Formula; Symmetry; Theory; ΔH_f [eV/atom]
TaNb3Mo2; P-3m1; SevenNet-0 (machine-learned potential); -0.2